Computed values

| crystal | space group | system | method | remark | result |
|---|---|---|---|---|---|
| Hf2ZrNbO8 | Pmm2 | +0.75% biaxial strain in the (001) plane | DFT (PBEsol) | doubtful | mean density of states in a window of roughly ±0.4 eV centred on EF 0.255 states/eV per atom |
| MgSn₅O₆ | Cm | - | MACE-MPA-0 (machine-learned potential) | - | shear modulus (VRH average) 12.98 GPa; VRH Young's modulus 35.17 GPa; isotropic Poisson ratio (VRH) 0.355; isotropic aggregate VP 3.312 km/s; S-wave velocity of the polycrystalline material 1.569 km/s; Debye temperature (elastic) 197.9 K |
| W₂MoO₉ | Cmmm | ε_[010] = +0.75%, uniaxial | DFT (PBE) | - | strain energy 0.794 meV atom⁻¹; stress along the uniaxial loading direction (positive for tension) 2.498 GPa |
| Li₂PbWO₆ | P4/m | - | PET-MAD-S 1.6 (machine-learned potential) | - | volume 12 Å³/atom |
| Pb6S5Se | C2/m | - | DFT (PBE) | - | calculated band gap Eg 0.4 eV |
| TaW₂MoS₈ | Pmm2 | - | GFN1-xTB (tight binding) | - | lowest zone-centre optic mode frequency (negative when imaginary) 20.83 1/cm |
| NaAgFeO2 | Cmc21 | - | PBE+U | - | volume 14 Å³/atom |
| SnBiSbS₄ | I4̄m2 | at 2 GPa | HSE06 hybrid DFT | - | calculated band gap Eg 0.0 eV |
| GaBNAs | P6̄m2 | at 1.5 GPa | r²SCAN+rVV10 | - | volume 16 Å³/atom |
| Ga₃P₂Sb | P3m1 | - | PBE+D3(BJ) | - | volume 23 Å³/atom |
| MgPbZnS₃ | P3m1 | - | DFT (PBE) | doubtful: it includes the strain energy of another functional's geometry | formation energy per atom -0.8 eV per atom |
| YSbTeSe | R3m | - | SevenNet-l3i5 (machine-learned potential) | - | lowest zone-centre optic mode frequency (negative when imaginary) 36.61 1/cm |
| Ga4SeS3 | - | sheet, +1.6% uniaxial strain in its plane, at right angles to a shortest lattice vector, other dimensions held | DFT (PBEsol) | doubtful | ionization potential (IP) 6.1 eV |
| HgMg₂SeTe₂ | P3m1 | +2.4% isotropic strain within the (0001) plane | PBE+D3(BJ) | - | lowest zone-centre optic mode frequency (negative when imaginary) 19.54 1/cm |
| Ba2BiSbO6 | Fm-3m | -2% uniaxial strain along [111] | DFT (PBE) | - | harmonic mean of the directional hole effective masses 0.690 m0; strain energy 2.794 meV atom⁻¹; stress along the uniaxial loading direction (positive for tension) -2.697 GPa |
| LuLaTe₆ | - | two-dimensional structure | DFT (PBEsol) | doubtful | work function φ 4.9 eV |